Calculated properties

Within r2SCAN+rVV10, Br2 Cl4 K2 Ti1 [I4/mmm, no. 139] is found to have a formation energy of -1.99 eV per atom.
Al6 Ga2 Ir1 [P6̄2m, no. 189] was studied in r2SCAN, where its states at Fermi level with spin-orbit coupling equals 0.26 per eV per atom.
Within r2SCAN, C1 La2 Sc1 Sn1 [P4/mmm, no. 123] is found to have an absorption of a small sphere in water (400 to 700 nm) of 14 μm²/μm³ and an absorption of a small sphere in water (700 to 1350 nm) of 6.2 μm²/μm³.
Al1 Ca1 Y1 Zn1 [P4mm, no. 99] was studied in r2SCAN, where its states at the Fermi level per eV per atom of its element (Ca 3d) equals 0.35, its states at the Fermi level per eV per atom of its element (Y 4d) equals 0.79, its states at the Fermi level per eV per atom of its element (Zn 3d) equals 0.009 and its states at the Fermi level per eV per atom of its element (Al 3p) equals 0.35.
Ni1 O10 Ta2 Te2 [P1̄, no. 2] was studied in r2SCAN+U, where its elastic constant (C45) equals -2.7 GPa, its elastic constant (C46) equals -6.4 GPa and its elastic constant (C56) equals 2.7 GPa.
Rb2NaSbCl6 [Fm-3m] was studied in HSE06, where its calculated band gap equals 3.89 eV.
Within r2SCAN+rVV10, Ba1 H4 O4 P2 [Ccce, no. 68] is found to have a mean Bader charge (Ba) of 1.70 e, a mean Bader charge (H) of -0.59 e, a mean Bader charge (P) of 3.43 e and a mean Bader charge (O) of -1.55 e.
Mg3Mo2Al18 [Fd-3m] was studied in r2SCAN, where its elastic constant (C11) equals 174 GPa, its elastic constant (C12) equals 60.3 GPa and its elastic constant (C44) equals 69.2 GPa.
BaSiTeO6 [P-31c] was studied in r2SCAN + spin-orbit coupling, where its valence spin splitting equals 0.00 meV, its valence spin splitting coefficient α equals 0.00 eV Å, its conduction spin splitting equals 0.00 meV and its conduction spin splitting coefficient α equals 0.00 eV Å.
Within r2SCAN+U, Fe1 O3 Sc1 [Pnma, no. 62] is found to have an electrons per atom (filled shells, Fe 3d) of 5.7, a band centre from the valence band top (filled shells, Fe 3d) of -5.55 eV, an electrons per atom (filled shells, Sc 3d) of 1.2, a band centre from the valence band top (filled shells, Sc 3d) of -3.09 eV, an electrons per atom (filled shells, O 2p) of 5.1 and a band centre from the valence band top (filled shells, O 2p) of -2.75 eV.
Cu1 Mn1 O8 Pa2 [P1, no. 1] was studied in r2SCAN, where its calculated least direct gap equals 1.35 eV and its calculated band gap with spin-orbit coupling equals 1.21 eV.
Within r2SCAN, Au6 Si3 Y2 [P6̄2m, no. 189] is found to have a volume of 19.4 Å³ per atom.